Calculated properties

CoInZrSe3 [Cmcm]
functional: r²SCAN shifted to the HSE06 gap
refractive index along the a axis at 589 nm: 4.25
refractive index n along [010] at λ = 589 nm: 3.98
c-axis refractive index at 589 nm: 3.95

Na4NiSeO6 [C2]
functional: r²SCAN+U shifted to the HSE06 gap
refractive index at 589 nm normal to the ab plane: 1.79
RI (λ = 589 nm, close to the ac-plane normal): 1.85
refractive index at 589 nm in a direction 6° from the a axis: 1.86

Ba2La2MgTi3O12 [P-3, No. 147]
functional: r²SCAN shifted to the HSE06 gap
refractive index at 589 nm (E ⊥ c): 2.30
c-axis refractive index at 589 nm: 2.28

Ba2BiI [R-3m, No. 166]
functional: r²SCAN shifted to the HSE06 gap+SOC
refractive index at 589 nm (E ⊥ c): 2.68
c-axis refractive index at 589 nm: 2.93

BiMnBr5 [C2/c, No. 15]
functional: r²SCAN+U+rVV10 shifted to the HSE06 gap
refractive index n along [010] at λ = 589 nm: 2.24
refractive index at 589 nm in a direction 26° from the a axis: 2.26
refractive index at 589 nm at 54° to the c axis: 2.55

C10H7N3O [P-1, No. 2]
functional: r²SCAN+rVV10 shifted to the HSE06 gap
index of refraction at 16° to the b-axis for a wavelength of 589 nm: 1.53
refractive index at 589 nm in a direction 8° from the a axis: 1.99
n(589 nm) nearly ⊥ ab: 2.47

AcSbOS2 [P4/nmm, No. 129]
functional: r²SCAN+rVV10 shifted to the HSE06 gap
refractive index at 589 nm (E ⊥ c): 2.37
c-axis refractive index at 589 nm: 3.09

Cs3Sn2I2Cl5 [I4/mmm]
functional: r²SCAN+rVV10 shifted to the HSE06 gap
refractive index at 589 nm (E ⊥ c): 2.29
c-axis refractive index at 589 nm: 2.35

Rb2Na2PaSe4 [C2/m, No. 12]
functional: r²SCAN+rVV10 shifted to the HSE06 gap
refractive index at 589 nm at 8° to the c axis: 2.05
refractive index at 589 nm nearly parallel to a*: 2.14
refractive index n along [010] at λ = 589 nm: 2.15

BaB2H6 [R3m, No. 160]
functional: r²SCAN+rVV10 shifted to the HSE06 gap
refractive index at 589 nm (E ⊥ c): 1.84
c-axis refractive index at 589 nm: 1.78

Ba3Hf2MoO9 [C2/m, No. 12]
functional: r²SCAN+U shifted to the HSE06 gap
refractive index at 589 nm in a direction 43° from the a axis: 2.22
refractive index at 589 nm at 44° to the c axis: 2.27
index of refraction at 4° to the b-axis for a wavelength of 589 nm: 2.27

NaYI4 [P2/m]
functional: r²SCAN+rVV10 shifted to the HSE06 gap
refractive index at 589 nm in a direction 39° from the a axis: 2.06
refractive index n along [010] at λ = 589 nm: 2.10
refractive index at 589 nm at 39° to the c axis: 2.13

Rb3NaCo2Br8 [P-3m1, No. 164]
functional: r²SCAN+U+rVV10 shifted to the HSE06 gap
refractive index at 589 nm (E ⊥ c): 1.72
c-axis refractive index at 589 nm: 1.75

KHgAuSe2 [P2/c, No. 13]
functional: r²SCAN+rVV10 shifted to the HSE06 gap
refractive index at 589 nm in a direction 27° from the a axis: 2.69
refractive index n along [010] at λ = 589 nm: 2.69
refractive index at 589 nm at 43° to the c axis: 3.00

Cs2Pt3S4 [Fmmm]
functional: r²SCAN+rVV10 shifted to the HSE06 gap
refractive index along the a axis at 589 nm: 2.70
refractive index n along [010] at λ = 589 nm: 2.71
c-axis refractive index at 589 nm: 2.57

KNaPu2Br8 [P2/m]
functional: r²SCAN+rVV10 shifted to the HSE06 gap
refractive index at 589 nm in a direction 35° from the a axis: 1.70
refractive index n along [010] at λ = 589 nm: 1.77
refractive index at 589 nm at 38° to the c axis: 1.78

C18H10FeN4 [P-1, No. 2]
functional: r²SCAN+rVV10 shifted to the HSE06 gap
refractive index at 589 nm at 28° to the c axis: 2.10
refractive index at 589 nm in a direction 35° from the a axis: 1.99
index of refraction at 17° to the b-axis for a wavelength of 589 nm: 2.92

SrYb(OH)2Cl2 [P3m1, No. 156]
functional: r²SCAN shifted to the HSE06 gap
refractive index at 589 nm (E ⊥ c): 1.81
c-axis refractive index at 589 nm: 1.80

orthorhombic silver tantalate
functional: r²SCAN shifted to the HSE06 gap
refractive index along the a axis at 589 nm: 2.38
refractive index n along [010] at λ = 589 nm: 2.39
c-axis refractive index at 589 nm: 2.38

monoclinic lanthanum dititanate
functional: r²SCAN shifted to the HSE06 gap
refractive index at 589 nm normal to the ab plane: 2.20
refractive index along the a axis at 589 nm: 2.25
refractive index n along [010] at λ = 589 nm: 2.26

HgPuBr6 [C2/m, No. 12]
functional: r²SCAN+rVV10 shifted to the HSE06 gap
refractive index at 589 nm in a direction 49° from the a axis: 2.36
refractive index n along [010] at λ = 589 nm: 2.35
refractive index at 589 nm at 29° to the c axis: 2.60

Ba2MoO5 [Pna2_1, No. 33]
functional: r²SCAN shifted to the HSE06 gap
refractive index along the a axis at 589 nm: 2.16
refractive index n along [010] at λ = 589 nm: 2.21
c-axis refractive index at 589 nm: 2.20

MgZn4Co6O16 [Cm, No. 8]
functional: r²SCAN+U shifted to the HSE06 gap
refractive index at 589 nm at 17° to the c axis: 2.81
refractive index at 589 nm in a direction 17° from the a axis: 2.94
refractive index n along [010] at λ = 589 nm: 3.06

K2NaAgCl4 [Imma, No. 74]
functional: r²SCAN+rVV10 shifted to the HSE06 gap
refractive index along the a axis at 589 nm: 1.68
refractive index n along [010] at λ = 589 nm: 1.69
c-axis refractive index at 589 nm: 1.68

Tl4AtCl3 [Cmmm]
functional: r²SCAN shifted to the HSE06 gap+SOC
refractive index along the a axis at 589 nm: 2.67
refractive index n along [010] at λ = 589 nm: 2.59
c-axis refractive index at 589 nm: 2.67

Na3Cr3SnSe8 [R-3m, No. 166]
functional: r²SCAN shifted to the HSE06 gap
refractive index at 589 nm (E ⊥ c): 3.59
c-axis refractive index at 589 nm: 3.06

C4H7LiO2 [P2_1/c, No. 14]
functional: r²SCAN+rVV10 shifted to the HSE06 gap
refractive index at 589 nm in a direction 36° from the a axis: 1.49
refractive index at 589 nm at 33° to the c axis: 1.55
refractive index n along [010] at λ = 589 nm: 1.57

RbIF6 [R-3, No. 148]
functional: r²SCAN shifted to the HSE06 gap+SOC
refractive index at 589 nm (E ⊥ c): 1.70
c-axis refractive index at 589 nm: 1.71

PdH6C4O4 [P21/m]
functional: r²SCAN+rVV10 shifted to the HSE06 gap
refractive index at 589 nm at 20° to the c axis: 1.67
refractive index at 589 nm in a direction 13° from the a axis: 1.70
refractive index n along [010] at λ = 589 nm: 1.74

CsHIF7 [P-1, No. 2]
functional: r²SCAN shifted to the HSE06 gap+SOC
refractive index at 589 nm at 58° to the c axis: 1.53
refractive index at 589 nm in a direction 34° from the a axis: 1.57
index of refraction at 21° to the b-axis for a wavelength of 589 nm: 1.61

TmAl3C3 [P63/mmc]
functional: r²SCAN shifted to the HSE06 gap
refractive index at 589 nm (E ⊥ c): 3.53
c-axis refractive index at 589 nm: 3.63

Rb2EuMgSb2 [P-4m2, No. 115]
functional: r²SCAN+rVV10 shifted to the HSE06 gap
refractive index at 589 nm (E ⊥ c): 2.88
c-axis refractive index at 589 nm: 2.71